Simulation summary

Within v2-sregTM, SrHfSb (I4/mmm, #139) is found to have a density of states within about 0.2 eV of the Fermi level of 0.839 states/eV per atom.
Within DFT (r2SCAN), RuPt (P4/mmm, #123) is found to have a density of states within about 0.2 eV of the Fermi level of 1.330 states/eV per atom and a mean Fermi velocity of 4.885 10⁵ m/s.
Within vdW-DF2, TiAl2 (Cmmm) (+2.25% biaxial strain in the (100) plane) is found to have a density of states within about 0.2 eV of the Fermi level of 0.468 states/eV per atom, an energy relative to the unstrained cell of 9.770 meV/atom and a mean in-plane stress, positive in tension of 3.969 GPa.
ZrAgIn (P-62m, #189) was studied in DFT (LDA), where its density of states within about 0.2 eV of the Fermi level equals 0.594 states/eV per atom.
Within DFT-PBEsol, TaRh2 (Cmmm, #65) is found to have a density of states within about 0.2 eV of the Fermi level of 0.497 states/eV per atom.
Ta5Nb4 (Fmmm) (-0.75% uniaxial strain along [010]) was studied in DFT-PBEsol, where its density of states within about 0.2 eV of the Fermi level equals 1.376 states/eV per atom, its energy relative to the unstrained cell equals 0.467 meV/atom and its uniaxial stress, positive in tension equals -1.291 GPa.
Within DFT (LDA), Pd2Sn3 (P-3m1, #164) (using the Pd2In3 cell parameters) is found to have a density of states within about 0.2 eV of the Fermi level of 0.448 states/eV per atom.
Within DFT (r2SCAN), LaPt3 (Pm-3m, #221) is found to have a density of states within about 0.2 eV of the Fermi level of 0.553 states/eV per atom, a mean Fermi velocity of 4.708 10⁵ m/s, a shear modulus (Hill average) of 52.34 GPa, a Young's modulus (Hill average) of 141.3 GPa, an elastic constant C11 of 213.8 GPa and an elastic constant C12 of 129.3 GPa.
Within OFR2, IrMgIn3 (Pm-3m) (on the lattice of CoMgIn3) is found to have a density of states within about 0.2 eV of the Fermi level of 0.426 states/eV per atom.
Within DFT (r2SCAN), UPt2Al3 (P6/mmm) (remark: not the ground state) is found to have a density of states within about 0.2 eV of the Fermi level of 0.555 states/eV per atom, a spin polarisation near the Fermi level of 33.65 % and a largest spin moment on one atom of 2.384 μB.
GeGa2S4 (I-4m2, #119) was studied in DFT (r2SCAN), where its density of states within about 0.2 eV of the Fermi level equals 0.189 states/eV per atom.
Within v2-sregTM, TaMo2S3Se3 (Cm, #8) is found to have a density of states within about 0.2 eV of the Fermi level of 0.340 states/eV per atom.
Ta4AlW5 (P4/mmm, #123) (+2.4% isotropic strain within the (100) plane) was studied in DFT (LDA), where its density of states within about 0.2 eV of the Fermi level equals 0.750 states/eV per atom.
Within DFT (LDA), purple plague (AuAl2) (shear strain of +3% between the [001] and [110] directions) is found to have a density of states within about 0.2 eV of the Fermi level of 0.295 states/eV per atom and a mean Fermi velocity of 11.10 10⁵ m/s.
CsCl-type CoSi (Pm-3m) (-0.8% uniaxial strain along [001]) was studied in DFT (r2SCAN) (remark: doubtful: the average over energy may be far from the value at the Fermi level itself, and can even change the other way), where its density of states within about 0.2 eV of the Fermi level equals 0.525 states/eV per atom.
Within hybrid DFT (HSE06), ScVIr6 (P4/mmm, #123) is found to have a density of states within about 0.2 eV of the Fermi level of 0.505 states/eV per atom.